compound, method, remark, result
the reaction CNH2* → CNH* + H* on Si-terminated IrSi(011) (axes b < a < c), rev-vdW-DF2, -, N-H distance in the transition state (breaking bond) 1.48 Å; magnitude of the transition state's imaginary frequency (rigid slab) 943 cm-1; net Bader charge on the adsorbate in the transition state -0.63 e; zero-point correction to the forward barrier -0.21 eV
N2H4* dissociation to NH2NH* + H* at the (111) surface of copper, rev-vdW-DF2, -, N-H distance in the transition state (breaking bond) 1.67 Å; magnitude of the transition state's imaginary frequency (rigid slab) 867 cm-1; net Bader charge on the adsorbate in the transition state -0.31 e; zero-point correction to the forward barrier -0.23 eV
N2H4* dissociation to NH2NH* + H* at the (110) surface of molybdenum, rev-vdW-DF2, -, N-H distance in the transition state (breaking bond) 1.30 Å; magnitude of the transition state's imaginary frequency (rigid slab) 1188 cm-1; net Bader charge on the adsorbate in the transition state -0.30 e; zero-point correction to the forward barrier -0.17 eV
surface step NH2* + O* ⟶ NH* + OH* on θ-CuAl2(001) terminated by Al, rev-vdW-DF2, the saddle has no imaginary mode on a rigid slab, N-H distance in the transition state (breaking bond) 1.94 Å; H-O distance in the transition state (forming bond) 0.99 Å; net Bader charge on the adsorbate in the transition state -2.50 e; zero-point correction to the forward barrier -0.06 eV